Simulation summary

| formula | space group | case | method | remark | result | experiment |
|---|---|---|---|---|---|---|
| PaIn3 | Pm-3m, #221 | - | r²SCAN+rVV10 | - | magnetic moment per atom 0.00 μ_B/atom | - |
| 1T-zirconium(IV) sulfide | P-3m1, #164 | - | r2SCAN meta-GGA | - | magnetic moment per atom 0.00 μ_B/atom | - |
| La2O2BrCl | P4mm | - | r2SCAN meta-GGA | - | calculated direct band gap 4.43 eV | - |
| spinel magnesium indium oxide | - | - | HSE06 hybrid DFT | - | calculated bandgap energy 3.54 eV | - |
| TiPdPb | F-43m | (331) surface | r²SCAN+rVV10 | may be polar | surface energy γ 1.59 J m⁻² | - |
| Eu2NF2 | P4/nmm, #129 | - | r2SCAN meta-GGA | - | calculated bandgap energy 0.00 eV | - |
| Li2PdBi(1 1 1) | F-43m, #216 | - | r²SCAN+rVV10 | - | surface energy γ 0.71 J m⁻² | - |
| BiCdO2Cl | P2_1/m, #11 | - | DD-r²SCANH with spin-orbit coupling | - | offset of the lowest direct gap above the band gap computed with DD-r²SCANH 0.13 eV | - |
| Sr2CoVO6 | Fm-3m, #225 | - | r²SCAN+U | - | average volume per atom 10.9 A^3/atom | - |
| ScNi3 | Pm-3m | - | BEEF-vdW | - | density 7.06 g/cm³ | - |
| Pd8P | Pnma, #62 | - | r2SCAN meta-GGA | - | formation energy from the elements -0.24 eV atom⁻¹ | - |
| Th2ZnSb2N2 | P-4m2, #115 | - | r2SCAN meta-GGA | - | average volume per atom 23.4 A^3/atom | - |
| WS2, doped with 10^20.6 cm⁻³ Nb, grown at 675 °C with anion share 0.7 | - | - | r²SCAN | an upper limit | log10(compensating charge concentration [cm^-3]) 12 | - |
| ZrGeSi | Cmcm, #63 | spin polarization neglected | r2SCAN meta-GGA | - | formation energy from the elements -0.65 eV atom⁻¹ | - |
| double perovskite Ba2InSbO6 | - | - | r2SCAN meta-GGA | - | density 7.08 g/cm³; energy relative to competing phases -73 meV atom⁻¹; crystal binding energy relative to isolated atoms 5.02 eV atom⁻¹ | Ba2InSbO6 (tetragonal): density 7.33 g/cm³ |
| full-Heusler Ru2TiSi(3 3 1) | - | - | r2SCAN meta-GGA | - | work function 4.03 eV | - |